DFT results

orthorhombic Ca2YO2(PO4) (space group #36)
functional: r2SCAN
magnetic moment: 0.0 μB/atom

cubic SmPd2Pb (space group #225)
functional: r2SCAN
remark: 4f moments left out
magnetic moment: 0.0 μB/atom